Crystal; Space group; Theory; Remark; Formation enthalpy [eV atom⁻¹]
sodium calcium lanthanum bromide (NaCaLaBr6); P3, No. 143; HSE06; -; -2.13
KAlSnPbO6; R3, No. 146; HSE06; -; -1.69
Zr4InGaC2; R-3m; r2SCAN+SOC; doubtful: it includes the strain energy of another functional's geometry; -0.85
intermetallic Pd4In3Sn3; P2/c, No. 13; PBEsol; -; -0.44
tantalum molybdenum tungsten telluride (TaMo2WTe8); Imm2, No. 44; HSE06; doubtful: it includes the strain energy of another functional's geometry; -0.26
Pt3Ni3GeSi5; P4mm, No. 99; PBEsol; -; -0.51
sodium zirconium oxide (NaZr3O6); Cm, No. 8; HSE06; doubtful: it includes the strain energy of another functional's geometry; -3.15
RhNiAgIn3; Amm2; MACE-MPA-0 (machine-learned potential); -; -0.13